a shorted capacitor of tetragonal (P4mm) PbZr0.5Ti0.5O3 (001) between Co-ended CoAl(001) electrodes, 17 cation planes thick, ending in (Zr,Ti)O2, ordered alloy, CsCl-type CoAl strained to fit the film, abrupt single-domain model by r²SCAN+rVV10 (remark: not checked against measurements; a band edge is near the Fermi level in r2SCAN+rVV10, so carriers may spill into the film) => zero-field P<sub>⊥</sub> of the film-center structure 75.8 μC/cm2
wurtzite Al<sub>0.67</sub>Sc<sub>0.33</sub>N(0001) film sandwiched between Ti-terminated TiN(111) electrodes under short-circuit conditions, 8 cation planes thick, ordered alloy with zigzag chains of the rarer cation, rock-salt TiN strained to fit the film, abrupt single-domain model, with Hf in place of all the outermost cations at its top interface, polarized toward the top interface by r²SCAN+rVV10 (remark: not checked against measurements; the electrode is strained by up to 5.6%) => out-of-plane polarization P<sub>z</sub> of the film's central structure, evaluated at zero field with the nonpolar layered hexagonal phase as the reference 107.0 μC/cm2, electric displacement field at the center of the film 108.1 μC/cm2, out-of-plane strain ε<sub>zz</sub> in the middle of the film (vs. bulk at the same in-plane lattice constants) 0.4 %
ferroelectric o-phase (Pca21) Hf<sub>0.5</sub>Zr<sub>0.5</sub>O<sub>2</sub> (111) layer between two grounded Ru (0001) contacts, 6 cation planes thick, ordered alloy, hcp Ru strained to fit the film, abrupt single-domain model, polarization counted from cubic fluorite, with Sn in place of all the outermost cations at its top interface, polarized toward the top interface by r²SCAN+rVV10 (remark: not checked against measurements) => polarization along the film normal for the mid-film structure at zero electric field, with respect to cubic fluorite 36.1 μC/cm2, electric displacement field at the center of the film 37.1 μC/cm2, out-of-plane strain ε<sub>zz</sub> in the middle of the film (vs. bulk at the same in-plane lattice constants) -0.1 %, bulk value of the average out-of-plane cation–anion polar shift 0.17 Å
shorted FeCAP made of (001)-oriented Pca21 ZrO<sub>2</sub> and (111)-oriented, titanium-terminated TiN electrodes, 8 cation planes thick, rock-salt TiN strained to fit the film, abrupt single-domain model, polarization counted from cubic fluorite, with 1 O removed for each outermost cation at its top interface, polarized toward the top interface by r²SCAN+rVV10 (remark: not checked against measurements; a band edge is near the Fermi level in r2SCAN+rVV10, so carriers may spill into the film; the film became distorted at an interface) => polarization along the film normal for the mid-film structure at zero electric field, with respect to cubic fluorite 44.6 μC/cm2, electric displacement field at the center of the film 42.7 μC/cm2